Simulation summary

Compound	Space group	Case	measured	Functional	Remark	Result
YSc5In2N8	R3m	neutral In vacancy (site 2 of 2), 48-atom cell	-	PBE	doubtful: the moment doesn't fit the electron count, so bands are partly filled on this k-mesh	calculated largest energy gap near the Fermi level 0.853 eV; calculated occupied-unoccupied gap 0.000 eV
ZrSiC2	R3m	(11-20)-oriented surface, 9.9 Å film	-	HSE06@PBE	-	calculated band gap 1.50 eV
lithium magnesium nitride (LiMgN)	-	(101) slab, about 12 Å thick, with Ag for the outermost Li	-	PBE	-	E_vac − E_VBM 3.11 eV
Nb4C5	I4/m	-	-	PBE	-	near-Fermi-level density of states (DOS, window half-width ≈ 0.4 eV) 0.405 states/eV per atom
bismuth(III) telluride (Bi2Te3)	R-3m	-	electron mass = 0.58 m_e (tetradymite, density-of-states)	vdW-DF-cx	doubtful: the gap is so narrow that the bands may be inverted	conduction-band effective mass 0.09 m_0
Sr2PbO4-type cadmium orthostannate	-	-	-	r2SCAN	-	Hill shear modulus 52.74 GPa; Hill-averaged Young's modulus 142.2 GPa
PbCdTe2	R-3m	(11-20) surface, 9.0 Å film	-	LDA	-	E_vac − E_VBM 4.86 eV
ferroelectric LiTaO3	R3c	(11-20) surface, 5.1 Å film	-	PET-OMat-S (machine-learned potential)	-	specific surface energy 0.94 J m-2